DFT results

formula; space group; method; E_f [eV atom⁻¹]
PbThO4; C2/c; HSE06+D3; -2.4
Ag16FeAl7B8O32; #1; r²SCAN; -1.7
YGe; Cmcm; r²SCAN; -0.9
CsMgBi; #63; r²SCAN; -0.6